- aluminum and hydrogen co-doped monoclinic ZrO2 (P21/c) with cation-site and anion-site dopant fractions of 3.12% and 1.56% respectively, cell and ions relaxed to zero stress, single Zr31AlO63H SQS cell: HSE06 orientationally averaged static dielectric constant, clamped cell 18.7, lowest principal clamped static permittivity ε^S 15.9, intermediate principal component of the static permittivity tensor (clamped) 19.5, maximum principal static dielectric constant, strain-clamped 20.8
- tetragonal (P42/nmc) HfO2:Tb with Tb at a cation-site fraction of 6.25% and compensating V_O at an O-site fraction of 1.56%, cell and ions relaxed to zero stress, single Hf30Tb2O63 SQS cell: PBEsol (remark: the same calculation in r2SCAN+rVV10 missed its lab check; functionals disagree widely) orientationally averaged static dielectric constant, clamped cell 60.8, lowest principal clamped static permittivity ε^S 21.8, intermediate principal component of the static permittivity tensor (clamped) 74.2, maximum principal static dielectric constant, strain-clamped 86.5
- perovskite BaTiO3 with 2 N substituting for O and 1 O vacancy per 8 formula units, lowest-energy configuration found, zero stress, space group P1, pseudocubic axes a ≤ b ≤ c, single-domain response at 0 K and constant strain: PBEsol (remark: the same calculation in r2SCAN+rVV10 missed its lab check; functionals disagree over twofold along one direction; the cell is polar, so this may be a frozen ferroelectric's response) mean static relative permittivity 118, static dielectric tensor component εaa 270, b-axis static k value 45.8, static dielectric constant along c 37.0
- tetragonal (P42/nmc) HfO2 with Sn on 6.25% of the cation sites, clamped to the polar phase's (001) plane at 0% biaxial strain, in its own lowest orientation, one quasi-random Hf30Sn2O64 cell: r2SCAN+rVV10 (remark: this method missed its lab check; the tetragonal cell is distorted, and is tetragonal only on average) orientationally averaged static dielectric constant, clamped cell 39.0, zero-frequency out-of-plane permittivity, strain-clamped, with in-plane fourfold axis 56.6, lowest principal clamped static permittivity ε^S 17.1, intermediate principal component of the static permittivity tensor (clamped) 43.2, maximum principal static dielectric constant, strain-clamped 56.7
- ZrO2:Y,W (6.25 and 3.12 cat%, respectively) in the monoclinic P21/c phase, cell and ions relaxed to zero stress, single Zr29Y2WO64 SQS cell: LDA orientationally averaged static dielectric constant, clamped cell 19.9, lowest principal clamped static permittivity ε^S 16.1, intermediate principal component of the static permittivity tensor (clamped) 20.8, maximum principal static dielectric constant, strain-clamped 22.9
- 8-formula-unit perovskite BaZrO3 supercell with 1 La_Ba and 1 K_Ba, lowest-energy configuration found, zero stress, SG P-4m2, pseudocubic a ≤ b ≤ c, single-domain, 0 K, strain held fixed: LDA (remark: the same calculation in r2SCAN+rVV10 missed its lab check) mean static relative permittivity 44.2, static dielectric tensor component εaa 44.3, b-axis static k value 44.3, static dielectric constant along c 43.9
- vacancy-compensated Ho-doped Pca2₁ Hf0.5Zr0.5O2, Ho on 18.8% of cation sites and vacancies on 4.69% of O sites, cell and ions relaxed to zero stress, single Hf13Zr13Ho6O61 SQS cell: LDA (remark: the polar phase is strongly distorted; a more distorted form of the stress-free polar phase is lower) orientationally averaged static dielectric constant, clamped cell 34.1, εa at fixed strain (static, long axis) 22.8, κ along b (static, fixed strain) 25.6, polar-axis (c) static dielectric constant, strain-clamped 53.8
- polar orthorhombic (Pca21) Hf0.75Zr0.25O2 with Ge on 3.12% of the cation sites, stress-free, one quasi-random Hf23Zr8GeO64 cell: PBEsol orientationally averaged static dielectric constant, clamped cell 23.6, εa at fixed strain (static, long axis) 20.4, κ along b (static, fixed strain) 26.1, polar-axis (c) static dielectric constant, strain-clamped 24.2
- calcium and tantalum co-doped tetragonal-phase HfO2 (P42/nmc), at 3.12% and 6.25% of cation sites, respectively, cell and ions relaxed to zero stress, single Hf29Ta2CaO64 SQS cell: HSE06 (remark: the same calculation in r2SCAN+rVV10 missed its lab check; the tetragonal cell is distorted, and is tetragonal only on average) orientationally averaged static dielectric constant, clamped cell 28.1, lowest principal clamped static permittivity ε^S 22.8, intermediate principal component of the static permittivity tensor (clamped) 29.7, maximum principal static dielectric constant, strain-clamped 31.8
- defective CaTiO3 in the perovskite structure with 1 Ca vacancy and 1 Ti-site W per 8 f.u., lowest-energy configuration found, zero stress, space group P1, pseudocubic axes a ≤ b ≤ c, single-domain response at 0 K and constant strain: PBEsol (remark: the same calculation in r2SCAN+rVV10 missed its lab check; the perovskite cell's tilts and polarity may come from its cation order; the cell is polar, so this may be a frozen ferroelectric's response; r2SCAN+rVV10 overestimates undoped CaTiO3's permittivity) mean static relative permittivity 135, static dielectric tensor component εaa 128, b-axis static k value 161, static dielectric constant along c 117
- Nd-doped monoclinic ZrO2 (P21/c) with Nd on 6.25% of cation sites and charge-compensating vacancies on 1.56% of O sites, on a (001) polar-phase template at -2% epitaxial strain, in its own energetically favored orientation, one Zr30Nd2O63 quasirandom configuration: LDA (remark: not checked against measurements) orientationally averaged static dielectric constant, clamped cell 19.0, static ε^S33 in the film frame, long axis along the normal and twofold axis in the plane 16.3, mean electronic dielectric constant 5.30, lowest principal clamped static permittivity ε^S 16.2, intermediate principal component of the static permittivity tensor (clamped) 19.6, maximum principal static dielectric constant, strain-clamped 21.2
- polar orthorhombic (Pca21) ZrO2 with Si on 3.12% of the cation sites and Ce on 3.12% of the cation sites, stress-free, one quasi-random Zr30SiCeO64 cell: r2SCAN orientationally averaged static dielectric constant, clamped cell 27.7, εa at fixed strain (static, long axis) 22.0, κ along b (static, fixed strain) 30.0, polar-axis (c) static dielectric constant, strain-clamped 31.1
- perovskite (SrZrO3)_8 cell with N occupying 1 and F occupying 1 of the O positions, lowest-energy configuration found, zero stress, space group P1, pseudocubic axes a ≤ b ≤ c, single-domain response at 0 K and constant strain: r2SCAN+rVV10 with PBEsol's Born charges and ε∞ (remark: this method missed its lab check; the cell is polar, so this may be a frozen ferroelectric's response) mean static relative permittivity 32.4, static dielectric tensor component εaa 32.9, b-axis static k value 31.5, static dielectric constant along c 32.9
- HfO2 in the polar orthorhombic Pca2_1 structure with S substituted on 1.56% of the anion sites, Hf32O63S periodic cell, no epitaxial constraint, relaxed lattice: r2SCAN+rVV10 orientationally averaged static dielectric constant, clamped cell 21.4, εa at fixed strain (static, long axis) 19.2, κ along b (static, fixed strain) 23.2, polar-axis (c) static dielectric constant, strain-clamped 21.8
- tetragonal (P42/nmc) Hf0.5Zr0.5O2:Eu with Eu at a cation-site fraction of 12.5% and compensating V_O at an O-site fraction of 3.12%, cell and ions relaxed to zero stress, single Hf14Zr14Eu4O62 SQS cell: HSE06 (remark: the same calculation in r2SCAN+rVV10 missed its lab check; the tetragonal cell is distorted, and is tetragonal only on average; nearer to cubic than to tetragonal) orientationally averaged static dielectric constant, clamped cell 30.2, lowest principal clamped static permittivity ε^S 25.6, intermediate principal component of the static permittivity tensor (clamped) 30.3, maximum principal static dielectric constant, strain-clamped 34.6
- polar orthorhombic (Pca21) HfO2 with Ba on 3.12% of the cation sites and Ta on 6.25% of the cation sites, stress-free, one quasi-random Hf29Ta2BaO64 cell: r2SCAN orientationally averaged static dielectric constant, clamped cell 23.5, εa at fixed strain (static, long axis) 20.7, κ along b (static, fixed strain) 26.3, polar-axis (c) static dielectric constant, strain-clamped 23.5